Computed values

Crystal; Symmetry; Case; Functional; Remark; Result
V_N near the Al₂O₃/GaN(0001) interface; -; interface 2 (Al₂O₃ on N-polar GaN(0001̄)), 0.9 Å into the GaN; HISS; "one site in one model; a metastable level in HSE06; the same calculation in HSE06 missed its lab check"; transition level above valence band of GaN (+2/+1) 1.14 eV
free-standing 6-cation-layer (0001) slab of hexagonal P-3m1 La₂O₃; -; hkl for a, b, c = 3.9, 3.9, 6.1 Å, (2×2) lateral supercell, no adsorbates, 1 Sc_La in each 53 Å² surface cell, dopants mid-film; one-shot HSE06 on r2SCAN+rVV10 orbitals and geometries; "not checked against measurements; the k-mesh can miss a band edge"; "ionisation energy (face with the higher vacuum level) 6.44 eV; ionisation energy (face with the lower vacuum level) 5.98 eV; electron affinity (face with the higher vacuum level) 1.35 eV; electron affinity (face with the lower vacuum level) 0.89 eV; theoretical band gap (counting any surface states) 5.1 eV"
otherwise H-saturated Si(110) surface; -; band of the Si-H stretch of SiH bonded to three Si (one mode per cell) at the reacting site after the step Si2H6(g) → SiH3* + SiH3* (at two bonded surface atoms (bare Si and bare Ge)), 1.3 nm² supercell; DFT (PBEsol); the product may have lower forms; harmonic wavenumber 2097 cm-1
alpha-alumina; R3̄c; Ta substitutional on Al, total spin moment of 1 μB in the -3 charge state and 0 μB in the -4 charge state, with a metastable structure in the -3 charge state; hybrid DFT (HSE06); "one charge is never the lowest (negative U); an unsure charge correction"; "transition level above valence band (-3/-4) 7.01 eV; transition level below conduction band (-3/-4) 1.10 eV"
lone Ti adatom on stepped Co(0001) at the B step (triangular microfacet); -; -; RPBE; -; "distance to the nearest Co atom (at the step's foot) 2.35 Å; Bader charge (at the step's foot) 1.04 e; magnitude of its Hirshfeld spin moment (at the step's foot) 1.14 μB"
amorphous-phase In₂O₃; -; "In atom (bonded to 5 O; 3.39 Å from the defect) at an O vacancy holding one H (charge -1; as H on metal; the missing O was bonded to 3 In; nearest metals In at 1.7 Å, In at 1.9 Å, In at 2.2 Å, In at 3.3 Å and In at 3.7 Å)"; DFT (r2SCAN); "not checked against measurements; a learned potential made the glass; the structure isn't a minimum in HSE06; it may ionize in a larger cell; metals trap two of the electrons, and in HSE06 such forms are almost never as stable as charge +1; without the cell's charged background, about 0.2 eV higher per unit of positive charge; with the core hole its sign may differ"; "initial-state In 1s binding-energy shift (relative to its element's mean in the defect-free film) -0.06 eV; initial-state In 1s binding-energy shift (relative to the same atom without the defect) 0.17 eV"
amorphous Ga-Zn oxide (Ga:Zn = 5:1); -; "O atom (bonded to 3 Ga; 3.81 Å from the defect) at interstitial H (charge -1; as H on metal; nearest metals Ga at 1.7 Å, Ga at 1.9 Å, Ga at 2.7 Å, Ga at 3.3 Å and Ga at 3.4 Å)"; HSE06 on r2SCAN geometries; "such values missed their lab check; a learned potential made the glass; usually not the lowest form at this charge"; quadrupole coupling C_Q of ¹⁷O 5.89 MHz
V_O + NH complex near the a-HfO₂/a-In₂O₃ interface; -; in the amorphous HfO₂, 5.4 Å away from interface 1; hybrid DFT (HSE06); "one site in one model; a metastable level; the passivant doesn't stay bonded at the defect; the defect moves or rebonds away from this site; a nearby site is lower; a lower state of another sort isn't counted; includes a wider rearrangement of the stack; its depth differs with its charge; this method missed its lab check"; transition level above valence band of amorphous In2O3 (+3/+2) 1.37 eV
polar orthorhombic hafnium oxide; Pca2₁; Sc-C pair (Sc_Hf–C_O), ground-state configuration in each charge state; DFT (r2SCAN); not checked against measurements; "transition level above valence band (+2/-1) 2.50 eV; pressure coefficient of the transition level's height above the valence band (+2/-1) 5 meV/GPa; pressure coefficient of the transition level's depth below the conduction band (+2/-1) 6 meV/GPa"
OH on Rh(211) at an initial Cp coverage of 1.7 nm⁻²; -; 1.78 nm² surface supercell; optB88-vdW//rev-vdW-DF2; "the same calculation in rev-vdW-DF2 missed its lab check on clean surfaces; the search may have missed a lower arrangement of the layer; the clean surface's cell may differ in width"; change in adsorption energy from the clean surface (positive if weaker) 0.04 eV
monoclinic (P21/c) HfO2 with Tb on 18.8% of the cation sites and compensating vacancies on 4.69% of the O sites; -; stress-free, one quasi-random Hf26Tb6O61 cell; DFT (LDA); -; "mean static permittivity (at fixed strain) 16.9; lowest principal static permittivity (at fixed strain) 15.0; middle principal static permittivity (at fixed strain) 17.4; highest principal static permittivity (at fixed strain) 18.3"
gaseous ScCl2I; -; name: dichloroiodoscandium; binary-encounter-Bethe (BEB) theory on G0W0 levels//ωB97X-D3(BJ); not checked against measurements; "total electron-impact ionization cross section at 100 eV 14.6 Å²; total electron-impact ionization cross section at 200 eV 11.1 Å²; total electron-impact ionization cross section at 500 eV 6.26 Å²; total electron-impact ionization cross section at 1000 eV 3.74 Å²"
α-AlF₃(011̄2) decorated with a single added AlF₃ unit; -; "ligand transfer F* + AlCl(CH3)2 → CH3* + AlFCl(CH3), which hands CH3 to the added Al atom (originally bonded to 5 F; already with 1 CH3 in place of as many F), surface unit cell of 1.92 nm²"; HSE06-D3(BJ)//r2SCAN+rVV10; "r2SCAN+rVV10 missed its lab check on barriers; a higher saddle may lie on the way; a lower path may exist; the barrier may be largely the molecule's release from another site; the saddle covers only part of the step"; "activation barrier (from the adsorbed state) 1.65 eV; transition-state energy (relative to the separated reactants) -0.52 eV; reverse barrier (from the adsorbed products) 2.00 eV; overall barrier (largest rise from any state to a later one, desorption included) 2.89 eV"
amorphous In-Ga oxide (In:Ga = 1:5); -; "In atom (bonded to 6 O; 3.70 Å from the defect) at an O vacancy (charge +2; the missing O was bonded to 3 Ga; nearest metals Ga at 1.9 Å, Ga at 1.9 Å, Ga at 2.0 Å, Ga at 3.5 Å and Ga at 3.6 Å)"; DFT (r2SCAN); "such values missed their lab check, which had only other elements; a learned potential made the glass"; "quadrupole coupling C_Q of ¹¹⁵In -158 MHz; field-gradient asymmetry η 0.56"
reconstructed β-Si₃N₄(0001) surface, free of adsorbates; -; one impact of a neutral 5 eV H atom, perpendicular impact aimed 0.1 Å from the highest Si atom, trajectory 0.10 Å from an Si lying 0.6 Å below the top and 1.66 Å from an N at the top, slab temperature 0 K; PBEsol molecular dynamics; "not checked against measurements; one trajectory, not a mean"; "greatest depth of the H (below the host's highest atom, negative above it) -0.39 Å; greatest recoil energy of any of the slab's atoms 0.41 eV"
hydroxylated α-cristobalite SiO₂(101) (single silanols, 4.9 OH/nm²); -; "O atom (in C5O5W; bonded to C; 4.8 Å above the adsorbate-free surface's top heavy atom) of the adsorbed product of the step W(CO)6 → W(CO)5* + CO, θ = 0.61 nm⁻²"; HSE06 ΔSCF on r2SCAN+rVV10 geometries; "its lab check passed, but had no case like this; the product may have lower forms"; "core-level O 1s binding energy (from the vacuum level of the adsorbate-free surface, calibrated to one measured line) 537.86 eV; core-level O 1s binding-energy shift (relative to the substrate's own line) -0.09 eV"
a-Ga-Zn-O (cation ratio Ga:Zn = 2:1); -; "Ga atom (bonded to 4 O; 2.91 Å from the defect) at interstitial H (charge -1; as H on metal; nearest metals Ga at 1.6 Å, Zn at 1.8 Å, Ga at 2.9 Å, Ga at 3.2 Å and Zn at 3.2 Å)"; DFT (r2SCAN); "not checked against measurements; a learned potential made the glass; usually not the lowest form at this charge; without the cell's charged background, about 0.2 eV higher per unit of positive charge; with the core hole its sign may differ"; "initial-state Ga 1s binding-energy shift (relative to its element's mean in the defect-free film) -0.26 eV; initial-state Ga 1s binding-energy shift (relative to the same atom without the defect) -0.30 eV"
clean Al(100) surface after addition of 3.1 Cl/nm²; -; recoil ejection of AlCl from the surface, kick along the outward normal to the group fragment of 1 Al and 1 Cl as a whole, which has 1 Al-Al and 2 Al-Cl bonds to the surface and whose Al lies 1.87 Å below the highest atom, 1.27 nm² cell at 0 K, one trajectory after a recoil of 5.009 eV; r2SCAN molecular dynamics; -; "gain in potential energy (at 14.4 fs) 0.64 eV; gain in potential energy (at 28.84 fs) 1.61 eV; gain in potential energy (at 48.31 fs) 2.60 eV; gain in potential energy (at 69.93 fs) 3.15 eV; gain in potential energy (at 108.89 fs) 3.52 eV; gain in potential energy (at 175.11 fs) 3.88 eV"
zinc selenide (ZnSe); -; zinc–selenium divacancy (V_Zn–V_Se), charge 0, atom: Zn with 3 Se at 2.37 to 2.39 Å, 3.0 Å from the defect; r2SCAN ΔSCF; such values missed their lab check, which had only other elements; "core-level Zn 2p binding-energy shift (relative to the perfect crystal) 0.66 eV; initial-state part of the Zn 2p shift (relative to the perfect crystal) 0.60 eV; final-state (screening) part of the Zn 2p shift (relative to the perfect crystal) 0.06 eV"
iridium (Ir); Fm3̄m; Hf randomly substituted for Ir, concentration of 2.9 per 100 host sites, no thermal vibrations, isotropic average; LDA + Kubo-Greenwood on PBEsol geometries; spin-orbit coupling, which is left out, would probably raise it; "residual resistivity 9.3 μΩ cm; residual resistivity per defect concentration 3.2 μΩ cm per % of sites"
reaction H₂* → 2 H* on Cl-precovered (5.2 nm⁻²), Si-terminated TaSi₂(101̄2); -; 1.53 nm² surface supercell; r2SCAN+rVV10//rev-vdW-DF2; not checked against measurements; reaction energy (each species adsorbed separately) -0.52 eV
V2AlC; P63/mmc; W migration by the vacancy mechanism, on Al's site, paired with a vacancy of Al; DFT (r2SCAN); this method missed its lab check; activation energy of diffusion at a fixed vacancy concentration 1.52 eV
In-Ga-Zn oxide (amorphous, 1:1:4 metal atomic ratio); -; O atom (bonded to 1 In, 1 Ga and 2 Zn at 2.00 to 2.15 Å), no defects, quench #6; DFT (r2SCAN); "such values missed their lab check; a learned potential made the glass"; "quadrupole coupling C_Q of ¹⁷O 2.25 MHz; field-gradient asymmetry η 0.67"
NbC; Fm-3m; Ti migration by the interstitial mechanism; optB86b-vdW on r2SCAN geometries; not checked against measurements; "migration barrier (in all three dimensions) 0.69 eV; solution energy at the highest saddle (against bulk Ti) 8.08 eV"